DFT results

Formula, Symmetry, Case, Theory, Remark, Result, experimental value
AgPt5, "P4/mmm, No. 123", -, hybrid DFT (HSE06), -, volume 15.5 Å³ per atom, -
oxalonitrile, "Pbca, No. 61", -, RS-DDH, -, calculated band gap 8.58 eV, -
Bi3Ga4Sb, "P-43m, No. 215", -, SCAN, -, volume 31.0 Å³ per atom, -
CrCs2F6K, "Fm-3m, No. 225", -, HSEsol, -, bulk modulus 41 GPa, -
IrNb2O8Ru, "Imm2, No. 44", "biaxial ε∥ = +1.5%, (001) plane", hybrid DFT (HSE06), -, net moment 0.08 μB per atom, -
AsP2SbSi2Zn2, "P1, No. 1", -, PET-MAD-S 1.6 (machine-learned potential), -, bulk modulus 71 GPa, -
FeMn7, "Fm-3m, No. 225", -, DFT-PBEsol, -, bulk modulus 313 GPa, -
CoMn2Pb3, "Cmmm, No. 65", with the lattice vectors of Mn2CoSn3, DFT-PBEsol, -, density of states within about 0.2 eV of the Fermi level 0.785 states/eV per atom; spin polarisation near the Fermi level -46.58 %; largest spin moment on one atom 2.236 μB; orbital moment of the most magnetic element 0.070 μB, -
Ge4HfPt4Zr2, "Immm, No. 71", -, HISS, -, volume 16.9 Å³ per atom, -
O6Sb2Se, "Ccce, No. 68", -, DFT (LDA), -, mean electron mass 0.58 electron masses, -
AuW, "Pm-3m, No. 221", -, DFT-PBEsol, -, density of states within about 0.2 eV of the Fermi level 1.265 states/eV per atom; mean Fermi velocity 3.716 10⁵ m/s, -
Au4Cu3Ru, "Pmmm, No. 47", -, hybrid DFT (HSE06), -, volume 15.0 Å³ per atom, -
C8HfSi3W4, "P3m1, No. 156", -, DFT (r2SCAN), -, lattice constant a 3.165 Å; lattice constant c 22.62 Å; density 9.260 g/cm³; mean distance to the nearest neighbour 1.960 Å, -
fct CoPt, -, 120° spiral spin structure, DFT-PBEsol, -, calculated band gap 0.00 eV, "CoPt (phase not stated): band gap 0 eV (metallic, no gap)"
cubic lead(II) zirconate, "Pm-3m, No. 221", -, DFT-PBEsol, -, energy of formation -2.52 eV per atom, -
AgCrTe4, "P2/m, No. 10", -, MACE-MPA-0 (machine-learned potential), -, shear modulus (Hill average) 13.62 GPa; Young's modulus (Hill average) 34.66 GPa; highest zone-centre vibration of the computed cell 203.3 cm⁻¹; Poisson's ratio (Hill average) 0.272; longitudinal speed of sound in a polycrystal 2.600 km/s; transverse speed of sound in a polycrystal 1.454 km/s, -
Mn4FeRu3Ni4Ga4, P-43m, +1.5% uniaxial strain along [111], DFT-PBEsol, -, volume 12.3 Å³ per atom, -
CuMnO3SeSr2, "P4/nmm, No. 129", -, SOGGA, -, energy of formation -1.93 eV per atom, -
Mg2NY6, "Fm-3m, No. 225", "biaxial ε∥ = -1.6%, (001) plane", MACE-MPA-0 (machine-learned potential), -, "energy relative to the unstrained cell 2.553 meV/atom; mean in-plane stress, positive in tension -0.999 GPa", -
Fe4PtZr5, "P4/mmm, No. 123", "collinear AFM, moments changing sign from one (100) plane to the next", DFT-PBEsol, -, density of states within about 0.4 eV of the Fermi level 0.769 states/eV per atom; largest spin moment on one atom 0.000 μB; energy relative to the ferromagnetic start -3.11 meV per Fe atom, -
Cu2Li2Pd, "R-3m, No. 166", with the lattice vectors of PdCu2Zn2, DFT (r2SCAN), -, mean distance to the nearest neighbour 2.537 Å; mean distance from the Li site to its 14 nearest neighbours 2.733 Å, -
CaN2Zr, "I-42d, No. 122", -, PET-MAD-S 1.6 (machine-learned potential), -, volume 16.7 Å³ per atom, -
AgAl2CuO4, "P-6m2, No. 187", -, WC, doubtful, hole mass (harmonic mean over directions) 6.980 m_e, -
Al2C6Cl10N2S4, "P-1, No. 2", -, HSE06+D3, -, longest distance from Cl to its first shell of neighbours 2.169 Å, -